Calculated properties

| compound | space group | method | shear elastic modulus [GPa] | Young's modulus of elasticity [GPa] |
|---|---|---|---|---|
| NaBiO₃ | Pnma | DFT-r2SCAN | 69 | 169 |